First-principles data

Formula  Case  Theory  Result
zinc-blende InSb  nitrogen interstitial defect  r2SCAN+rVV10  distance from the N atom to its nearest neighbour, Sb (charge +1) 2.07 Å; distance from the N atom to its nearest neighbour, Sb (charge 0) 2.04 Å
tellurantimony (Sb2Te3)  nitrogen on the tellurium site, on the 6c site with 3 Sb neighbours at a mean 3.00 Å  HSE06  distance from the N atom to its nearest neighbour, Sb (charge -1) 2.11 Å; displacement of the N atom from the lattice site (charge -1) 1.04 Å